## hexagonal SrCaP2 (space group P-62m, hexagonal)
r2SCAN+rVV10 and r2SCAN results
remark: signs depend on the cell's orientation
piezoelectric stress coefficient e11: -0.10 C/m2

## triclinic BaGeB2Se6 (space group P1, triclinic)
r²SCAN results
remark: signs depend on the cell's orientation
second-order nonlinear coefficient d33: -7.60 pm/V
second-order nonlinear coefficient d31: -7.27 pm/V
second-order nonlinear coefficient d14: 6.09 pm/V
second-order nonlinear coefficient d32: 2.02 pm/V

## monoclinic AlAsS3 (space group C2/m, monoclinic)
r2SCAN+rVV10 results
remark: has imaginary modes; without LO-TO splitting
highest phonon wavenumber at q = 0 (without LO–TO splitting): 457 cm^-1

## BiCuW2O8 (space group P-1), holes
HSE06 + SOC results
Seebeck coefficient at 600 K and a carrier concentration of 1e+18 cm⁻³: 755 uV/K
Seebeck coefficient at 600 K and a carrier concentration of 1e+19 cm⁻³: 556 uV/K
Seebeck coefficient at 600 K and a carrier concentration of 1e+20 cm⁻³: 358 uV/K
Seebeck coefficient at 600 K and a carrier concentration of 1e+21 cm⁻³: 160 uV/K

## cubic Sc6Ru7Al16 (space group Fm-3m, cubic)
r²SCAN results
remark: without LO-TO splitting
highest phonon wavenumber at q = 0 (without LO–TO splitting): 381 cm^-1

## triclinic FeAsO4 (space group P-1, triclinic), at 300 K
r2SCAN+U results
single-grain lattice thermal conductivity κl (a axis, 100 nm grain): 4.7 W/(m·K)
lattice contribution to the thermal conductivity along b within one grain of size 100 nm: 4.9 W/(m·K)
lattice thermal conductivity κL of an individual 100 nm crystallite along the c axis: 7.4 W/(m·K)

## baddeleyite-type TaON, electrons as charge carriers
HSE06 + SOC results
maximum power factor per unit relaxation time (PF/τ) for Seebeck magnitudes ≥ 100 μV/K at 300 K: 3.7 ×10¹⁰ W/(m K² s)

## orthorhombic MgNiSnO4 (space group Imma, orthorhombic)
r2SCAN+U results
F_vib(50 K): 69 meV per atom
F_vib(100 K): 68 meV per atom
F_vib(200 K): 61 meV per atom
F_vib(298 K): 47 meV per atom
F_vib(600 K): -31 meV per atom
F_vib(1000 K): -190 meV per atom

## defect chalcopyrite ZnAl2Se4, electrons as charge carriers
r2SCAN + SOC results
Seebeck coefficient at 300 K and a carrier concentration of 1e+18 cm⁻³: -302 uV/K
Seebeck coefficient at 300 K and a carrier concentration of 1e+19 cm⁻³: -128 uV/K
Seebeck coefficient at 300 K and a carrier concentration of 1e+20 cm⁻³: -37 uV/K

## monoclinic BiVO4 (space group C2, monoclinic)
r²SCAN results
frequency of the strongest IR mode: 727 cm^-1
IIR of the strongest band: 1829 km/mol
sum of IR intensities: 6824 km/mol
maximum polar LO phonon wavenumber: 922 cm^-1

## triclinic BiMgO(AsO4) (space group P-1, triclinic)
r²SCAN results
distance to the convex hull: 0.0 meV per atom
atomization energy per atom: 4.50 eV atom⁻¹
crystal density: 6.07 g/cm³
ΔHf (incl. SOC): -1.814 eV atom⁻¹

## hexagonal Zn2Sn3O8 (space group P63mc, hexagonal)
r²SCAN results
remark: signs depend on the cell's orientation
r33^el: 0.32 pm/V
r51^el: -0.27 pm/V
r13^el: -0.23 pm/V